DFT results

| crystal | space group | case | functional | remark | result |
|---|---|---|---|---|---|
| wurtzite aluminum nitride | P6₃mc | Pt_Al center, charge -2, spin 1/2, about C1 symmetry, nucleus: Al with 4 N at 1.80 to 1.91 Å, 3.0 Å from the atom with the most spin | HSE | - | quadrupole coupling constant C_Q(²⁷Al) -6.83 MHz; electric field gradient asymmetry parameter 0.33; Voronoi spin population of the atom 0.011 electrons; s-orbital spin population in the atom's PAW sphere 0.002 electrons; p-projected spin magnetization within the atom's PAW sphere 0.002 electrons; integrated d spin density inside the atomic PAW sphere 0.003 electrons |
| amorphous InGaZnO₄ surface model (OH coverage = 6.9 nm⁻²) | - | band of the Si-H stretch of SiH3 bonded to O (the highest in wavenumber of 3 such; one mode per cell) at the reacting site before the step O-H* + O-SiH3* → (O)2SiH2* + H2 (earlier: SiH3(NiPr2) binds at O-H and loses NiPr2 as HNiPr2), in-plane cell area of 1.2 nm² | r2SCAN+rVV10 | one small patch, and a learned potential made the glass | average interatomic distance in the bonds that stretch 1.480 Å; Cartesian interatomic force constant along the bond 16.8 eV/Å² |